rock-salt MnN (#225) was studied in r²SCAN, where its magnetic moment per atom equals 0.00 μB per atom. Within HSE, tetragonal SnSr2GeO6 (#87) is found to have a magnetic moment per atom of 0.00 μB per atom. gamma-SmB3O6 was studied in r²SCAN (remark: 4f moments left out), where its magnetic moment per atom equals 0.00 μB per atom. tetragonal Ga2MgSiAs4 (#121) was studied in r2SCAN+rVV10, where its magnetic moment per atom equals 0.00 μB per atom. Within r²SCAN, orthorhombic iridium gallium silicide (IrGaSi) (#41) is found to have a magnetic moment per atom of 0.00 μB per atom. Within r²SCAN, trigonal barium strontium hafnium nitride (BaSr2Hf6N9) (#164) is found to have a magnetic moment per atom of 0.00 μB per atom. Within r²SCAN, Ti4TaN4 (I4/m) is found to have a magnetic moment per atom of 0.00 μB per atom. triclinic Cu7B6Se6 (#2) was studied in r²SCAN, where its magnetic moment per atom equals 0.00 μB per atom.